Task: estimate the PET-OMat-S (machine-learned potential) result for SbAs3 (R3m).
Answer: highest Gamma-point phonon wavenumber of the calculated cell 229.7 cm⁻¹

Q: What does DFT (PBEsol) give for GeBi2Te4 (I-4m2)?
A: The highest Gamma-point phonon wavenumber of the calculated cell is 105.8 cm⁻¹.

Task: estimate the SevenNet-l3i5 (machine-learned potential) result for YScAl2O6 (Imm2).
Answer: highest Gamma-point phonon wavenumber of the calculated cell 724.8 cm⁻¹

Task: estimate the MACE-MPA-0 (machine-learned potential) result for InGaScAlO6 (Cm).
Answer: highest Gamma-point phonon wavenumber of the calculated cell 703.8 cm⁻¹

Q: What does DFT (PBEsol) give for a two-dimensional (2D) nanosheet of MoSeTe?
A: The highest Gamma-point phonon wavenumber of the calculated cell is 326.5 cm⁻¹.

Q: What does PET-OMat-S (machine-learned potential) give for Si3Ge5 (P-43m)?
A: The highest Gamma-point phonon wavenumber of the calculated cell is 391.2 cm⁻¹ and the ΔH_mix from the Fd-3m end members Ge and Si is 22.01 meV per atom.

Q: What does MACE-MPA-0+D3(BJ) (machine-learned potential) give for a two-dimensional (2D) nanosheet of Al4TeSeSO?
A: The highest Gamma-point phonon wavenumber of the calculated cell is 574.2 cm⁻¹ and the enthalpy of mixing from the two-dimensional end members Al4TeSeS2 and Al4TeSeO2 of the same structure type is 25.61 meV per atom.

Task: estimate the SevenNet-0 (machine-learned potential) result for MgGeTi2O6 (R3).
Answer: highest Gamma-point phonon wavenumber of the calculated cell 644.8 cm⁻¹

Q: What does MACE-MPA-0+D3(BJ) (machine-learned potential) give for ZrSn2GeO8 (I-4)?
A: The highest Gamma-point phonon wavenumber of the calculated cell is 712.5 cm⁻¹.

Q: What does DFT (PBE) give for NiTiO3 (R3c) (remark: not the ground state)?
A: The highest Gamma-point phonon wavenumber of the calculated cell is 719.9 cm⁻¹.

Q: What does MACE-MPA-0+D3(BJ) (machine-learned potential) give for TaVNb2O10 (Pm) (remark: doubtful: it relaxed to a cell whose proportions differ from the given one's by over 8%)?
A: The highest Gamma-point phonon wavenumber of the calculated cell is 928.6 cm⁻¹.

Task: estimate the DFT (PBE) result for Al4P3Sb (Pmm2).
Answer: highest Gamma-point phonon wavenumber of the calculated cell 420.1 cm⁻¹

Task: estimate the GFN1-xTB (tight binding) result for SnSi7 (Cm).
Answer: highest Gamma-point phonon wavenumber of the calculated cell 454.5 cm⁻¹ and ΔH_mix from the P63/mmc end members Si and Sn 31.75 meV per atom

Q: What does PBE+D3(BJ) give for Zr3S4Se2 (C2/m)?
A: The highest Gamma-point phonon wavenumber of the calculated cell is 317.7 cm⁻¹.

Task: estimate the SevenNet-0 (machine-learned potential) result for Cu6Br2FI3 (P31m).
Answer: highest Gamma-point phonon wavenumber of the calculated cell 334.3 cm⁻¹

Task: estimate the MACE-MPA-0 (machine-learned potential) result for NaAgPtH4 (I-4m2).
Answer: highest Gamma-point phonon wavenumber of the calculated cell 2030 cm⁻¹

Task: estimate the DFT (PBEsol) result for a two-dimensional (2D) nanosheet of ZrF2.
Answer: highest Gamma-point phonon wavenumber of the calculated cell 520.8 cm⁻¹

Q: What does DFT (PBE) give for cubic diamond (C)?
A: The highest Gamma-point phonon wavenumber of the calculated cell is 1295 cm⁻¹.

Task: estimate the r²SCAN+D3(BJ) result for Mg4S3Te (Pm).
Answer: highest Gamma-point phonon wavenumber of the calculated cell 381.1 cm⁻¹

Q: What does MACE-MPA-0 (machine-learned potential) give for Ge3C (P-4m2)?
A: The highest Gamma-point phonon wavenumber of the calculated cell is 478.2 cm⁻¹ and the ΔH_mix from the Fd-3m end members Ge and C is 417.9 meV per atom.

Task: estimate the PET-OMat-S (machine-learned potential) result for Sc2In4AlGaN8 (Amm2).
Answer: highest Gamma-point phonon wavenumber of the calculated cell 583.9 cm⁻¹

Q: What does PET-OMat-S (machine-learned potential) give for In2ScSbSe3Te3 (Imm2)?
A: The highest Gamma-point phonon wavenumber of the calculated cell is 233.9 cm⁻¹.

Task: estimate the r2SCAN meta-GGA result for antifluorite Li2S (Fm-3m).
Answer: highest Gamma-point phonon wavenumber of the calculated cell 512.1 cm⁻¹

Q: What does r²SCAN+D3(BJ)-ATM give for Si3GeO8 (P1)?
A: The highest Gamma-point phonon wavenumber of the calculated cell is 1194 cm⁻¹ and the ΔH_mix relative to SiO2 (P1) and GeO2 (P1) is 4.295 meV per atom.